r2SCAN predicts that BaMgZn2In2 (P-3m1, No. 164) has a states at the Fermi level per eV per atom of its element (Ba 5d) of 0.80, a states at the Fermi level per eV per atom of its element (Zn 3d) of 0.009, a states at the Fermi level per eV per atom of its element (In 5s) of 0.024 and a states at the Fermi level per eV per atom of its element (In 5p) of 0.57.
r2SCAN predicts that MgPt4Ga2Al (R-3m, No. 166) (remark: metallic, and in good metals electrons carry most of the heat) has a bulk over shear modulus of 3.25, a longitudinal sound speed of 3.95 km/s, a transverse sound speed of 1.84 km/s, a mean sound speed of 2.08 km/s, a Debye temperature of 250 K and a minimum lattice thermal conductivity of 0.70 W/(m K).
r2SCAN predicts that Y4PtPS2 (P2/m) (remark: metallic, and in good metals electrons carry most of the heat) has a bulk over shear modulus of 1.90, a longitudinal sound speed of 4.97 km/s, a transverse sound speed of 2.76 km/s, a mean sound speed of 3.08 km/s, a Debye temperature of 324 K and a minimum lattice thermal conductivity of 0.73 W/(m K).
r2SCAN+rVV10 gives Tl2NpBr2Cl4 (C2/m, No. 12) an electron mass (at 13° from a) of 10 m_e, an electron mass (at 13° from the normal to the ab plane) of 23 m_e and an electron mass (along b) of 24 m_e.